Simulation summary

Formula  System  Functional  Remark  ΔE$_B$(Zn 1s, initial state) with respect to the pristine-film Zn average [eV]  ΔE$_B$(Zn 1s, initial state) with respect to the same site in the defect-free cell [eV]
a-InGaZnO$_4$ (cooling rate 270 K/ps)  Zn atom (bonded to 3 O; 2.97 Å from the defect) at interstitial H (charge +1; as a hydroxyl; nearest metals Ga at 2.5 Å, In at 2.7 Å, Zn at 3.0 Å, In at 3.2 Å and Ga at 3.6 Å)  DFT (r2SCAN)  not checked against measurements; a learned potential made the glass; without the cell's charged background, about 0.2 eV higher per unit of positive charge; with the core hole its sign may differ  0.35  -0.07